compound  space group  system  theory  remark  result
Mo3Al  Pm-3n  Na migration by the vacancy mechanism, on Mo's site, paired with a vacancy of Mo  r2SCAN  not checked against measurements; an upper bound; activation energies built on it missed their lab check  migration barrier (along [010]) 4.00 eV; upper bound on the migration barrier (in all three dimensions) 4.56 eV; top of the highest hop in which the guest moves (above the lowest guest-vacancy pair) 2.10 eV
β-Si3N4(0001) with 6.0 NH2 and 6.0 NH per nm²  -  band of the scissor of CH2 bonded to C and N (mixed with the antisymmetric deformation of CH3 bonded to C; the lower in wavenumber of 2 such; one mode per cell) at the reacting site before the step N-Hf(NH2)(NEtMe)2* + NH3 → N-Hf(NH2)2(NEtMe)* + HNEtMe (earlier: Hf(NEtMe)4 binds at N-H and loses NEtMe as HNEtMe, then NH3 replaces the grafted group's NEtMe with NH2, releasing HNEtMe), 1.5 nm² cell  rev-vdW-DF2  not checked against measurements  infrared intensity (per cell, field normal to the surface) 0.1 km/mol
bare W(110)  -  O atom (bonded to C and Si, and to W of the surface; one of 2 alike) of intact adsorbed Si(OEt)4, coverage 0.88 per nm²  PBEsol ΔSCF on r2SCAN+rVV10 geometries  its lab check passed, but had no case like this; partly dissociated, with a bond stretched by over 18%; at best metastable, as a reacted form is lower  core-level O 1s binding energy (from the Fermi level, calibrated to one measured line) 532.30 eV
Mo  Im-3m  (100) cleavage through a layer of interstitial B, B areal density 2.52 nm⁻², i.e. 1 per 4 in-plane primitive cells, uncharged cell, interlayer spacing 1.58 Å at the cut  PBEsol on rescaled r2SCAN geometries  not checked against measurements; may be of another magnetic state  change in the relaxed work of separation per B atom (its segregation energy from the crystal to the new surface, negative if it embrittles) -2.81 eV; relative change in the relaxed work of separation (from the pure crystal's) -16.2 %; relaxed work of separation (both faces together) 5.93 J/m²
wurtzite AlN(0001) thin-film capacitor with its top and bottom W(110) electrodes shorted together  -  8 cation planes thick, bcc W strained to fit the film, abrupt single-domain model, polarized from bottom to top, with one N vacancy in the layer of cation plane 4 from the bottom, one per 42 Å², neutral cell, planes counted from the interface that the polarization points away from  r2SCAN+rVV10  not checked against measurements  density of states at the Fermi level in cation plane 1 0.010 per eV per cation; density of states at the Fermi level in cation plane 2 0.0010 per eV per cation; density of states at the Fermi level in cation plane 3 0.00021 per eV per cation; density of states at the Fermi level in cation plane 4 0.00020 per eV per cation; density of states at the Fermi level in cation plane 5 5.4e-05 per eV per cation; density of states at the Fermi level in cation plane 6 0.00047 per eV per cation
bare cubic TaN(100), distorted  -  C atom (bonded to 3 H and C) of intact adsorbed BuSH, coverage 0.65 per nm²  PBEsol ΔSCF on r2SCAN+rVV10 geometries  its lab check passed, but had no case like this; the thin slab distorts; the surface is metastable, as it has a lower form; the slab is probably too thin, so it may be 0.4 eV off; the hole is probably overscreened in this small cell  core-level C 1s binding energy (from the Fermi level, calibrated to one measured line) 285.73 eV
β-Ga2O3  C2/m  Au on Ga's site, charge -1, spin 1/2, on the Ga site with 6 O at a mean 2.00 Å, about C1 symmetry, nucleus: O with 2 Ga at 1.81 to 1.91 Å and 1 Au at 2.15 Å, 2.15 Å from the atom with the most spin  HSE06  -  principal ¹⁷O hyperfine value (smallest in size) -45.0 MHz; principal ¹⁷O hyperfine value (middle in size) -45.2 MHz; principal ¹⁷O hyperfine value (largest in size) -109 MHz; core-polarization part of the isotropic ¹⁷O hyperfine coupling 17.4 MHz
vacuum-separated ZrO2 (111) slab containing 6 cation planes and constructed from the non-centrosymmetric orthorhombic structure (space group Pca2_1)  -  c-polar, 1×2 cell, 2 OH⁻ on the +P face and 2 H⁺ on the −P face, 1 Si-for-Zr per 92 Å² cell, dopants placed mid-slab  LDA on r2SCAN+rVV10 geometries  not checked against measurements  solution energy (taking up α-cristobalite and giving off monoclinic ZrO2) 1.759 eV per Si
hydroxylated (-111) face of monoclinic-phase ZrO2 bearing 4.5 bridging OH groups per square nanometer  -  C atom (bonded to 2 H and 2 C) of intact adsorbed Si(nPr)Cl3, surface coverage 0.75 nm⁻²  r2SCAN ΔSCF on r2SCAN+rVV10 geometries  its lab check passed, but had no case like this; partly dissociated, with a bond stretched by over 18%; at best metastable, as a reacted form is lower; a bond of the surface opens  core-level C 1s binding energy (from the vacuum level of the adsorbate-free surface, calibrated to one measured line) 289.20 eV
a Si dangling bond (backed by two Si and one O) near the interface of HfSiO4 on Si(001)  -  0.6 Å into the Si from interface 2, the lower (001) face of Si against HfSiO4, total charge 0, reaction: Si-F + H2O → Si-OH + HF  HSE06  one path at one site in one model; not checked against measurements  forward barrier 1.94 eV; reverse barrier 1.05 eV; reaction energy (final less initial state) 0.89 eV
elementary step SiH(CH3)3* → Si(CH3)3* + H* on CH3-covered Ru(0001) with 5.9 preadsorbed CH3 per nm²  -  1.02 nm² surface supercell  harmonic transition-state theory on r2SCAN+rVV10//rev-vdW-DF2  the same calculation in rev-vdW-DF2 missed its lab check on clean surfaces' barriers; any barrier to entering the layer is left out; may be too fast, as any rise to the separated fragments isn't counted  log10 of the reaction probability per collision from the gas (300 °C, if the layer doesn't block it) -1.7
inward diffusion of B at the Cu(100) surface  -  1.7 B atoms/nm², from its most stable site on the surface to that up to 2.15 Å deep  r2SCAN+rVV10 + harmonic transition-state theory on rescaled rev-vdW-DF2 geometries and vibrations  not checked against measurements  log10 of the rate constant in s⁻¹ (200 °C) 6.2; log10 of the rate constant in s⁻¹ (300 °C) 7.4; log10 of the rate constant in s⁻¹ (400 °C) 8.2
diamond cubic Si  Fd-3m  C on Si's site next to interstitial Cl, net spin 1 μB at charge 0 and 0 μB at charge -1, in a metastable form at charge -1  DD-r2SCAN  one charge would lose its carrier to a band; such values missed their lab check  relaxation energy (charge 0, from the geometry of charge -1) 0.13 eV; Huang Rhys factor (charge 0, from the geometry of charge -1) 4.6; effective phonon energy (charge 0, along the 0/-1 configuration coordinate) 29 meV; relaxation energy (charge -1, from the geometry of charge 0) 0.08 eV; Huang Rhys factor (charge -1, from the geometry of charge 0) 2.9; effective phonon energy (charge -1, along the 0/-1 configuration coordinate) 27 meV
oxidation of Si(OH)-H at its Si-H bond, on an edge of an H-capped ten-atom cage cluster of silicon mimicking the (100) face, by H2O2 with NH3 in aqueous solution  -  +3 explicit H2O, [preassociated etchant] = 1 M, stepwise oxidation  PBE0-D3(BJ)/SMD//B3LYP-D4  this method missed its lab check; the change with temperature is unreliable  log10 of the Eyring rate per bond in s⁻¹ (80 °C, 1 mol/L of preassociated etchant) 1.4
SiO2 on Si3N4  -  N dangling bond (backed by two Si) with Se in place of the N (charge +1; spin moment 1 μB; 4.2 Å into the amorphous Si3N4 from the interface; nearest its centre are Se at 0.0 Å, Si at 2.2 Å and Si at 2.3 Å) in a stack  PBEsol on HSE06 geometries  atoms' shifts narrowly missed their lab check; one small model of the interface  initial-state N 1s binding-energy shift caused by the defect (one atom 3.3 Å from the defect's centre) 0.78 eV; initial-state N 1s binding-energy shift caused by the defect (one atom 3.4 Å from the defect's centre) 0.62 eV; initial-state Si 2p binding-energy shift caused by the defect (one atom 3.4 Å from the defect's centre) 0.54 eV
TiN(111) with a mixed O/OH termination (O:OH = 2:1) filling all sites of the next N layer  -  reacted Hf(NMe2)4 (turned into C8H27HfN4 (with H3 from the slab, on O)), surface coverage 0.62 nm⁻²  r2SCAN on r2SCAN+rVV10 geometries  an idealized termination; other products may be lower  work function with the adsorbate 2.09 eV